First-principles data

crystal & symmetry & method & remark & energy relative to the NiAs-type phase [meV per atom] \\
\hline
cubic NbS & Fm-3m & rSCAN & doubtful: it includes the strain energy of another functional's geometry & 483.3 \\